r²SCAN predicts that AlCo2Gd2 (Immm, No. 71) has a ΔHf of -0.23 eV atom⁻¹.